First-principles data

Calculations on a freestanding 0.21 nm thick membrane with (11-20) surface orientation, made of Al3Ir (space group P6_3/mmc) (1 atomic layer, 300 K, current along [0001]) with PBEsol on rescaled r²SCAN geometries (remark: not checked against measurements; partly reconstructed from the ideal cut) yield a ballistic conductance per width of 2.44 G₀/nm, a ballistic conductance per cross-sectional area of 0.886 ×10¹⁵ S/m², a ratio to the bulk's ballistic conductance per area of 2.26 and a ratio to the bulk's conductivity (at the same constant relaxation time) of 1.94.